DFT results

AcCs2Te2 [No. 166] was studied in optB86b-vdW, where its volumetric mass density equals 4.54 g/cm3, its E_compound − E_competing phases equals 60 meV atom⁻¹ and its DOS at the Fermi level equals 0.54 per eV per atom.
LuFe4Hf3O12 [Cmcm] was studied in r2SCAN+U, where its volumetric mass density equals 8.90 g/cm3 and its E_compound − E_competing phases equals 65 meV atom⁻¹.
Within r2SCAN, FeMn2O4 [No. 227] is found to have a volumetric mass density of 5.09 g/cm3, an E_compound − E_competing phases of 3 meV atom⁻¹, a cohesive energy of 5.15 eV/atom and a DOS at the Fermi level of 0.42 per eV per atom.
Within PBE, CuF6Fe [No. 148] is found to have a volumetric mass density of 3.57 g/cm3, an E_compound − E_competing phases of -38 meV atom⁻¹, a cohesive energy of 3.75 eV/atom and a DOS at the Fermi level of 0.07 per eV per atom.
Within PBE, antiperovskite Mn3PdN [Pm-3m] is found to have a volumetric mass density of 7.87 g/cm3, an E_compound − E_competing phases of -16 meV atom⁻¹, a cohesive energy of 4.44 eV/atom and a DOS at the Fermi level of 0.68 per eV per atom.
As measured, F2Mn (P42/mnm) has a density of 3.891 g/cm³ (298 K). Within r2SCAN+U, F2Mn [No. 31] is found to have a volumetric mass density of 4.34 g/cm3.
CsBiOF2 [Pnma] was studied in r2SCAN, where its volumetric mass density equals 6.24 g/cm3, its E_compound − E_competing phases equals 27 meV atom⁻¹ and its cohesive energy equals 3.81 eV/atom.
AgS2Y [No. 166] was studied in r2SCAN+rVV10, where its volumetric mass density equals 5.13 g/cm3, its E_compound − E_competing phases equals 29 meV atom⁻¹ and its cohesive energy equals 4.96 eV/atom.